Calculated properties

Crystal & Space group & Theory & Calculated least direct gap [eV] \\
\hline
triclinic SrRhF$_{7}$ & P$\bar{1}$ & r2SCAN & 0.41 \\